{"formula": "(101) surface of α-cristobalite SiO2 with 4.9 Q³ silanols/nm²", "case": "band of the Si-O stretch of O bonded to Si and Sn (mixed with the Sn-O stretch of O bonded to Si and Sn; one mode per cell) at the reacting site after the step Sn-O-H* + HfCl4 → Sn-O-HfCl3* + HCl (earlier: SnCl4 binds at O-H and loses Cl as HCl, then H2O replaces the grafted group's Cl with OH, releasing HCl (three times)), 1.6 nm² supercell", "xc": "rev-vdW-DF2", "remark": "the product may have lower forms", "average length of the bonds undergoing the stretching vibration [angstrom]": 1.629}
{"formula": "clean (110) surface of molybdenum", "case": "band of the symmetric Mo-Si stretch of SiH bonded to three Mo (one mode per cell) at the reacting site after the step SiH3(NiPr2) → SiH3* + NiPr2*, 1.1 nm² supercell", "xc": "GGA-PBEsol", "remark": "the product may have lower forms", "average length of the bonds undergoing the stretching vibration [angstrom]": 2.520}
{"formula": "H–Si(100)(2×1) with one Si–H bond per dimer atom", "case": "band of the symmetric Si-O stretch of O bonded to C and Si (the higher in wavenumber of 2 such; one mode per cell) at the reacting site after the step Si-H* + SiPh(OMe)3 → Si-SiPh(OMe)2* + MeOH, 1.2 nm² supercell", "xc": "GGA-PBEsol", "remark": "the product may have lower forms", "average length of the bonds undergoing the stretching vibration [angstrom]": 1.654}
{"formula": "hydroxylated monoclinic ZrO2(001), with 7.5 bridging OH per nm²", "case": "band of the antisymmetric Zr-O stretch of O bonded to Hf and two Zr (mixed with the skeletal bend at Hf bonded to three Cl and three O; one mode per cell) at the reacting site after the step O-H* + HfCl4 → O-HfCl3* + HCl, 1.1 nm² cell", "xc": "rev-vdW-DF2", "remark": "the product may have lower forms", "average length of the bonds undergoing the stretching vibration [angstrom]": 2.056}
{"formula": "a-InGaZnO4 surface at a coverage of 6.9 OH/nm²", "case": "band of the symmetric C-H stretch of CH2 bonded to C and N (2 modes per cell) at the reacting site before the step O-H* + O-SiH2(NEt2)* → (O)2SiH2* + HNEt2 (earlier: SiH2(NEt2)2 binds at O-H and loses NEt2 as HNEt2), 1.2 nm² supercell", "xc": "GGA-PBEsol", "remark": "one small patch, and a learned potential made the glass", "average length of the bonds undergoing the stretching vibration [angstrom]": 1.108}
{"formula": "hydroxylated m-HfO2(-111) surface (OH coverage: 2.3 nm⁻² terminal, 2.3 nm⁻² bridging)", "case": "band of the C-C stretch of CH bonded to two C and Ru (mixed with the bend of CH bonded to two C and Ru; the higher in wavenumber of 2 such; 2 modes per cell) at the reacting site after the step O-H* + RuCp2 → O-Ru(C5H5)* + CpH, 1.3 nm² supercell", "xc": "GGA-PBEsol", "remark": "the product may have lower forms", "average length of the bonds undergoing the stretching vibration [angstrom]": 1.437}
{"formula": "clean (111) surface of iridium", "case": "band of the C-H stretch of CH3 bonded to C (the higher in wavenumber of 2 such; one mode per cell) at the reacting site after the step Pt(MeCp)Me3 → Pt(MeCp)Me2* + Me*, 1.0 nm² supercell", "xc": "GGA-PBEsol", "remark": "other bonds also changed, which the equation doesn't show; the product may have lower forms", "average length of the bonds undergoing the stretching vibration [angstrom]": 1.103}
{"formula": "(0001) face of beta-Si3N4 carrying 6.0 NH2 sites and 6.0 NH sites per nm²", "case": "band of the symmetric N-H stretch of hydrogen-bonded NH2 bonded to Si (one mode per cell) at the reacting site after the step N-H* + RuCp2 → N-Ru(C5H5)* + CpH, 1.5 nm² supercell", "xc": "rev-vdW-DF2", "remark": "the product may have lower forms", "average length of the bonds undergoing the stretching vibration [angstrom]": 1.024}
{"formula": "InP(110), clean surface", "case": "band of the symmetric Si-C stretch of CH3 bonded to Si (one mode per cell) at the reacting site after the step SiMe3(NMe2) → SiMe3* + NMe2*, 1.5 nm² supercell", "xc": "rev-vdW-DF2", "remark": "the product may have lower forms", "average length of the bonds undergoing the stretching vibration [angstrom]": 1.880}
{"formula": "clean (0001) surface of ruthenium", "case": "band of the symmetric Ru-C stretch of CH3 bonded to three Ru (one mode per cell) at the reacting site after the step SiMe3* → SiMe2* + Me* (earlier: SiMe3(NMe2) dissociates at its bond to NMe2), 1.0 nm² supercell", "xc": "r2SCAN+rVV10", "remark": "the product may have lower forms", "average length of the bonds undergoing the stretching vibration [angstrom]": 2.282, "Cartesian spring constant between the bonded atoms along the internuclear axis [eV/Å²]": 2.2}
{"formula": "saturated AlN(10-10) with one Al–OH bond per topmost Al and one N–H bond per topmost N", "case": "band of the Al-O stretch of OH bonded to Al (mixed with the bend of OH bonded to Al; 3 modes per cell) at the reacting site before the step O-H* + SiMe3(NMe2) → O-SiMe3* + HNMe2, 0.9 nm² supercell", "xc": "GGA-PBEsol", "average length of the bonds undergoing the stretching vibration [angstrom]": 1.749}
{"formula": "clean Ge(100)-p(2×2) with buckled dimers", "case": "band of the Ge-O stretch of O bonded to Ge and Mo (one mode per cell) at the reacting site after the step MoO2Cl2 → MoO2Cl* + Cl*, 1.3 nm² supercell", "xc": "r2SCAN+rVV10", "remark": "the product may have lower forms", "average length of the bonds undergoing the stretching vibration [angstrom]": 1.898, "Cartesian spring constant between the bonded atoms along the internuclear axis [eV/Å²]": 8.2}
{"formula": "clean (110) surface of tungsten", "case": "band of the antisymmetric Mo-F stretch of F bonded to Mo and W (mixed with the W-F stretch of F bonded to Mo and W; 2 modes per cell) at the reacting site after the step MoF6 → MoF5* + F*, 1.1 nm² supercell", "xc": "GGA-PBEsol", "remark": "the product may have lower forms", "average length of the bonds undergoing the stretching vibration [angstrom]": 2.025}
{"formula": "hydroxylated α-Al2O3(0001), with 15.3 bridging OH per nm²", "case": "band of the O-H stretch of hydrogen-bonded OH bonded to two Al and Ru (the lower in wavenumber of 2 such; one mode per cell) at the reacting site after the step O-H* + Ru(EtCp)2 → O-Ru(EtCp)* + EtCpH, 1.4 nm² cell", "xc": "GGA-PBEsol", "remark": "the product may have lower forms", "average length of the bonds undergoing the stretching vibration [angstrom]": 0.994}